Calculated properties

aqueous cleavage of the In-O bond of In(OH)2(H2O)-OSn(OH)3 (a cluster model of an oxide of In, Ga, Zn or Sn, such as IGZO or ITO) by F⁻, explicit solvation by 3 further H2O, 1 mol dm⁻³ etchant, mechanism in which the metal first coordinates the new ligand by LC-ωPBE-D3(BJ)/SMD//B3LYP-D4 (remark: this method missed its lab check; includes the metal's uptake of water; the metal may hold too few waters; forms with a further bridge, which can be much lower, were left out) => ΔG of the intermediate vs. separated reactants (bond intact, new ligand other than H2O on the metal, 25 °C) -93.4 kJ/mol
Ge–O bond cleavage in GeH2(SiH3)-OH (a cluster model of SiGe) by F⁻ in aqueous solution, with 3 extra explicit water molecules and 1 M etchant, via an associative route by DLPNO-CCSD(T)/CBS//B3LYP-D4 plus ωB97M-V/SMD solvation (remark: this method missed its lab check) => Gibbs free energy change for forming the intermediate adduct from the separated reactants at 25 °C 54.5 kJ/mol, relative free energy of the product complex (PC) at 25 °C, with the sum of the isolated reactants set to zero 86.4 kJ/mol
Ga–O bond-breaking step in the wet etching of Ga2O3 (modeled by the Ga(OH)2(H2O)-OGa(OH)2(H2O) cluster) by CH3COOH(aq), explicit solvation by 3 further H2O, 1 mol dm⁻³ etchant, mechanism in which the metal first coordinates the new ligand by LC-ωPBE-D3(BJ)/SMD//B3LYP-D4 (remark: this method missed its lab check; includes the metal's uptake of water; the metal may hold too few waters; forms with a further bridge, which can be much lower, were left out) => ΔG of the intermediate vs. separated reactants (bond intact, new ligand other than H2O on the metal, 25 °C) -20.4 kJ/mol, relative free energy of the product complex (PC) at 25 °C, with the sum of the isolated reactants set to zero -6.7 kJ/mol
water attack on cluster-modeled AlSb (Al(OH)2(H2O)-SbH2) with Al-Sb bond rupture in aqueous solution, microsolvated by 3 additional waters, hydrolysis in pure water by ωB97M-V/SMD//B3LYP-D4 (remark: this method missed its lab check; includes the metal's uptake of water; the metal may hold too few waters) => free energy of intermediate INT relative to the separated reactants, cleaved bond and no new ligand other than water on the metal, 25 °C -6.9 kJ/mol, ΔG(separated reactants → TS2) at 25 °C (H transfer) 1.6 kJ/mol